First-principles data

F on S's site in CsCuS4 (P212121) (site 4a at 0.18 0.9 0.1, in the growth that favours it most) was studied in r2SCAN+rVV10 with HSE06 band edges, where its formation energy (charge +1, Fermi level at VBM) equals 0.75 eV, its formation energy (charge 0, Fermi level at VBM) equals 1.30 eV and its formation energy (charge -1, Fermi level at VBM) equals 2.66 eV.
Hf vacancy in HfSiO4 (I41/amd) was studied in r2SCAN with HSE06 band edges, where its ZPL (e⁻ capture at q = -3) equals 4.72 eV, its lattice reorganization energy λ (e⁻ capture, initial q = -3) equals 1.41 eV, its mean phonon energy Eph for capture of an electron by the -3 charge state equals 81 meV, its lower bound on the electron–phonon coupling strength (Huang–Rhys S) for electron capture at defect charge -3 equals 17.5, its classical barrier for nonradiative electron capture in the -3 charge state equals 1.94 eV and its PL peak position for radiative electron capture by the -3 charge state equals 3.31 eV.
A vacant oxygen site (Va_O) in hexagonal O9Sr4Ta2 (P63/m, No. 176) (12i site, fractional coordinates 0.08, 0.35, 0.6, growth regime where this defect forms most readily) was studied in r2SCAN with HSE06 band edges, where its formation energy (charge +2, Fermi level at VBM) equals -5.83 eV, its formation energy (charge +1, Fermi level at VBM) equals -2.52 eV, its formation energy (charge 0, Fermi level at VBM) equals 1.45 eV, its formation energy (charge -1, Fermi level at VBM) equals 6.76 eV and its formation energy (charge -2, Fermi level at VBM) equals 12.40 eV.
A complex of substitutional gold and a sodium interstitial (Au_Si–Na_i) in diamond cubic silicon (Fd-3m, No. 227) was studied in HSE06 (remark: shallow levels aren't counted), where its highest stable charge state equals 1 e and its lowest stable q equals -2 e.
A nitrogen-on-oxygen substitution (N_O) in monoclinic B3O9RbZn4 (P2/c, No. 13) (on the 4g position, fractional coordinates 0.27, 0.3, 0.04) was studied in r2SCAN with HSE06 band edges, where its ZPL (e⁻ capture at q = 0) equals 2.51 eV, its lattice reorganization energy λ (e⁻ capture, initial q = 0) equals 1.01 eV, its mean phonon energy Eph for capture of an electron by the 0 charge state equals 94 meV, its lower bound on the electron–phonon coupling strength (Huang–Rhys S) for electron capture at defect charge 0 equals 10.7, its classical barrier for nonradiative electron capture in the 0 charge state equals 0.56 eV and its PL peak position for radiative electron capture by the 0 charge state equals 1.50 eV.
a (110)-oriented orthorhombic B7Fe2 surface (Pbam, No. 55) (terminated by Fe2B2 over Fe2B2 and B) was studied in r²SCAN, where its work function Φ equals 4.71 eV.
In migration by the interstitial mechanism in LiTaO3 (R3c) (rhombohedral, charge +3) was studied in HSE06, where its migration barrier within the (0 0 1) plane equals 3.65 eV.
Within r²SCAN, a (101)-oriented orthorhombic Ru2Sn2Zn3 surface (Pnma, No. 62) (terminated by Sn over Zn and Zn) is found to have a work function Φ of 4.37 eV.
Iron interstitial migration in monoclinic zirconium dioxide (charge state +3, unpaired electrons: 3) was studied in r²SCAN (remark: If the spin changes on the way, to 5 unpaired electrons, the barrier in r2SCAN could be as low as 2.87 eV; If the spin changes on the way, to 5 unpaired electrons, the barrier in HSE06 could be as low as 2.59 eV), where its migration energy along [1 0 1] equals 3.16 eV and its migration barrier ΔEm in all three dimensions (upper limit) equals 3.50 eV.
a (001)-oriented monoclinic CoNbO4 surface (C2/m, No. 12) (terminated by 2 O over Co) was studied in r2SCAN+U, where its specific surface energy equals 1.21 J/m2.
a (110)-oriented monoclinic indium vanadate surface (C2/m, No. 12) (terminated by O over O and In) was studied in r²SCAN, where its specific surface energy equals 0.46 J/m2.
Within r2SCAN with HSE06 band edges, a nitrogen-on-oxygen substitution (N_O) in monoclinic palladium sulfate (C2/c, No. 15) (8f site at (0.17, 0.06, 0.79)) is found to have an emission bandwidth at room temperature for hole capture by a center of charge -1 of 0.49 eV.
An oxygen-on-sulfur substitution (O_S) in monoclinic P2PtS6 (C2, No. 5) (multiplicity 4, Wyckoff letter c, fractional position 0.24, -0.0, 0.76) was studied in r2SCAN+rVV10 with HSE06 band edges, where its N_unpaired (q = 0) equals 0.00 and its N_unpaired (q = -1) equals 1.
orthorhombic AgAl4Se7 (Pmn21, No. 31) was studied in r2SCAN+rVV10, where its ΔE_hull equals 120 meV per atom, its energy of cohesion equals 3.83 eV/atom and its mass density equals 3.85 g/cm^3.
a (110)-oriented tetragonal Cu2Ho2In surface (P4/mbm, No. 127) (terminated by Ho over 2 In) was studied in r²SCAN, where its work function Φ equals 3.62 eV.
Within r²SCAN, a (001)-oriented triclinic AuCuF4 surface (P-1, No. 2) (terminated by Au over F) is found to have a specific surface energy of 0.31 J/m2.
Within r2SCAN with HSE06 band edges, La vacancy in LaAlO3 (Cmcm) (site 4a at 0 0 0) is found to have a full width at half maximum of the emission band at room temperature for electron capture at charge -2 of 0.72 eV.
Within HSE06, a (100)-oriented tetragonal Ba2Bi2Ca2O surface (I4/mmm, No. 139) (terminated by Ba2Bi2Ca2O over Ba2Bi2Ca2O, from the bulk band edges) is found to have an electron affinity of 2.61 eV.
Within r²SCAN, a (100)-oriented orthorhombic sodium yttrium borohydride surface (C2221, No. 20) (terminated by half a plane of H over 2 H (out of B2H2), 2 B (out of B2H2), 2 H, half a plane of H and 2 H) is found to have a shift of the outer H atoms toward the vacuum, relative to the slab midplane of -0.07 angstrom.
Within r2SCAN+rVV10 with HSE06 band edges, interstitial Te in Cd7ZnTe8 (F-43m) is found to have a ZPL (e⁻ capture at q = +1) of 1.29 eV, a lattice reorganization energy λ (e⁻ capture, initial q = +1) of 0.14 eV, a mean phonon energy Eph for capture of an electron by the +1 charge state of 17 meV, a lower bound on the electron–phonon coupling strength (Huang–Rhys S) for electron capture at defect charge +1 of 8.3, a classical barrier for nonradiative electron capture in the +1 charge state of 2.32 eV and a PL peak position for radiative electron capture by the +1 charge state of 1.15 eV.
Within r2SCAN+rVV10, the (20-1) surface plane of botallackite (copper oxychloride) (terminated by 2 O over H) is found to have a site-projected magnetic moment of the outermost Cu atoms of 0.66 μ_B.
A neutral vacant tin site (Va_Sn) in orthorhombic PdSn3 (Cmce, No. 64) (at (0, 0.16, 0.34), Wyckoff 8f, μ_Sn at the Sn-rich limit) was studied in r²SCAN, where its unrelaxed defect formation energy equals 1.01 eV and its change in net magnetisation equals 0.0 μ_B.
Interstitial O in Zn2BeO3 (Imm2) (in the growth that favours it most) was studied in r2SCAN with HSE06 band edges, where its E_form (EF at midgap) equals 2.53 eV.
Vanadium (V, which isn't a vacancy) on Si's site next to interstitial C in 4H-SiC (P63mc) was studied in HSE06, where its binding energy Eb for Fermi level at the valence band maximum (positive means attraction) equals 0.94 eV, its binding energy Eb for Fermi level in the middle of the gap (positive means attraction) equals 2.17 eV, its binding energy Eb for Fermi level at the conduction band minimum (positive means attraction) equals 1.16 eV and its binding energy Eb for neutral pair from neutral constituents (positive means attraction) equals 2.17 eV.
The (001) surface of LiTa3O8 (P21/c) (ending in O over O, from the bulk band edges) was studied in HSE06, where its ionization energy equals 10.25 eV.
Within r2SCAN+rVV10, rhombohedral Br6Na2Te (R-3, No. 148) is found to have an electron affinity of the monolayer of 4.26 eV, a vertical distance between the top and bottom atoms of a layer of 3.17 angstrom, a monolayer strain on release from the crystal of 0.0 %, a bulk interlayer spacing of 6.19 angstrom and a d_min (interlayer, atom to atom) of 3.86 angstrom.
Within HSE06, a vacant oxygen site (Va_O) in hexagonal LiO2Ta (P63/mmc, No. 194) is found to have a transition level ε(−1/0) measured from the VBM of 2.07 eV, a transition level ε(−1/0) measured down from the CBM of 0.63 eV, a transition level ε(−2/−1) measured from the VBM of 2.57 eV and a transition level ε(−2/−1) measured down from the CBM of 0.13 eV.
Se vacancy in Sb16Se21S3 (P-1) (site 2i at 0.39 0.7 0.71) was studied in HSE06 (remark: further charges may be stable), where its transition level ε(0/+2) measured from the VBM equals 0.91 eV and its transition level ε(0/+2) measured down from the CBM equals 0.56 eV.
Within r²SCAN, a (101)-oriented tetragonal BaGe2RhRu surface (I-4m2, No. 119) (terminated by half a plane of Ba over Ru) is found to have a work function Φ of 2.70 eV.
Within r2SCAN with HSE06 band edges, interstitial H in PtN2 (Pa-3) is found to have a N_unpaired (q = +1) of 0.00, a N_unpaired (q = 0) of 1 and a N_unpaired (q = -1) of 0.00.
triclinic Cu3Mo2O9 (P-1, No. 2) was studied in r²SCAN, where its ΔE_hull equals 2 meV per atom, its energy of cohesion equals 4.99 eV/atom and its mass density equals 4.65 g/cm^3.
Within r²SCAN, the (112) surface of LaNbO4 (I41/a) (ending in O over 2 O, from the bulk band edges) is found to have an electron affinity of 2.68 eV.